Computed values

## F-43m ZnS(110) on P4/nmm TmOI(001), fit 2
r²SCAN+rVV10 results
ideal work of separation: 0.187 J m-2
shortest interatomic distance across the interface: 3.78 Å
dipole-induced potential shift at the interface: 0.0805 eV

## Fm-3m TiC(100) on Pm-3m BaSnO3(100)
r²SCAN+rVV10 results
remark: this method failed a lab check: work of separation
ideal work of separation: 2.55 J m-2

## film of P63/mmc TaS2(0001) on P63/mmc Hf(0001), coincidence cell 2
r²SCAN+rVV10 results
ideal work of separation: 4.80 J m-2
shortest interatomic distance across the interface: 2.58 Å
contact potential difference Φ(TaS2) − Φ(Hf): 1.40 eV

## P-3m1 Ba5Ta4O15(0001) on Fm-3m PbS(100)
r²SCAN+rVV10 results
ideal work of separation: 0.526 J m-2
shortest interatomic distance across the interface: 2.58 Å
dipole-induced potential shift at the interface: -1.40 eV

## film of Fm-3m CdF2(110) on P4mm PbTiO3(100)
r²SCAN+rVV10 results
ideal work of separation: 1.49 J m-2
shortest interatomic distance across the interface: 2.05 Å
dipole-induced potential shift at the interface: -0.271 eV

## film of P6/mmm TiB2(0001) on P63/mmc AlTi4N3(0001)
r²SCAN+rVV10 results
ideal work of separation: 8.69 J m-2
shortest interatomic distance across the interface: 2.37 Å
contact potential difference Φ(TiB2) − Φ(AlTi4N3): 1.41 eV

## film of Fm-3m LiI(110) on C2/m BaBiO3(10-1)
r²SCAN+rVV10 results
ideal work of separation: 0.734 J m-2
shortest interatomic distance across the interface: 1.82 Å
dipole-induced potential shift at the interface: 0.316 eV

## film of Pm-3n Nb3Te(111) on P21/m V2O5(001)
r²SCAN+rVV10 results
remark: this method failed a lab check: work of separation
ideal work of separation: 3.79 J m-2